We ran PBEsol on HSE06 geometries on an oxygen divacancy in monoclinic ZrO2 (charge -1, spin 1/2, on the O site with 4 Zr at a mean 2.21 Å and the O site with 4 Zr at a mean 2.21 Å, about Ci symmetry, nucleus: Zr with 5 O at 2.06 to 2.26 Å, with the most spin, mean of 2 alike) (remark: hardly checked against measurements for such a metal; the orbital term is left out, and may be large; the isotropic part lacks core polarization) and found that its b(⁹¹Zr) (axial hf coupling, A∥ = a + 2b) is 7.21 MHz.